Calculated properties

Q: What does DFT (PBEsol) give for hcp Y (P63/mmc) (remark: without LO-TO splitting)?
A: The highest zone-center phonon frequency is 157 cm-1.